At the N12 level, chalcopyrite ZnSiP2 (I-42d) (-2.4% biaxial strain in the (110) plane, other dimensions held) shows a m_e* of 0.35 m_0. When unstrained ZnSiP2 (I-42d) is measured, the electron mass is 0.11 m_e. According to r²SCAN, NbRu3 (I4/mmm) (-3.6% uniaxial strain along [001], other dimensions held) has a calculated energy gap of 0.00 eV. As measured, unstrained NbRu3 (phase not stated) has a band gap of 0 eV (a metal, no gap). According to PET-OMAD-S (machine-learned potential), AlAgGeSe₄ (I4̄) (remark: without LO-TO splitting) has a highest optical phonon frequency at Γ of 355 1/cm. According to HSE06+D3, C₁₆H₈Br₂P₂O₂ (P2₁/c) (remark: doubtful: the cells may differ in a second way, such as a distortion that only some of them made, so their differences needn't come from the stated change; without LO-TO splitting) has a highest optical phonon frequency at Γ of 3650 1/cm. According to HSE06, the rubidium chromium oxide Rb₃CrO₈ (I4̄2m) (using the K₃CrO₈ cell parameters) has a calculated energy gap of 4.09 eV. At the MACE-MPA-0 (machine-learned potential) level, Ba2SnGeO6 (P4/mmm) (+2.4% biaxial strain in the (001) plane, other dimensions held) shows a strain-induced change in total energy of 14.20 meV/atom and a mean in-plane normal stress in the tension-positive convention of 6.476 GPa. According to r2SCAN+D3(BJ), C20H14N2S6 (P21/c) (at 3 GPa) has a calculated energy gap of 0.68 eV. At the r²SCAN level, the calcium magnesium copper arsenide CaMgCu₂As₂ (P3̄m1) shows an E_f of -0.68 eV/atom. According to GAM, ReF₆ (rhenium(VI) fluoride) (R3̄) has a net magnetic moment μ of 0.14 μ_B/atom. According to r²SCAN, intermetallic Sc₃Ru₂Ga (P4/mmm) (-1% (001) biaxial strain) has a lattice parameter a of 3.226 angstrom, a c-axis lattice parameter of 9.777 angstrom, a density of 6.636 g/cm³, an average nearest-neighbor distance of 2.760 angstrom, a shortest Sc nearest-neighbour distance of 2.715 angstrom and a largest Sc–ligand distance in the first coordination shell of 3.587 angstrom. According to evGW@r2SCAN, the cesium vanadium chloride CsVCl₆ (C2/m) has a calculated minimum direct band gap of 4.621 eV. At the r²SCAN level, Fe₃GeO₄ (I4̄2m) (using the Cu₃GeO₄ cell parameters) shows an average DOS within approximately ±0.2 eV of the Fermi level of 0.475 states/eV per atom, a spin polarization ratio near the Fermi energy of -88.01 % and a highest spin magnetic moment among all atomic sites of 3.355 Bohr magnetons.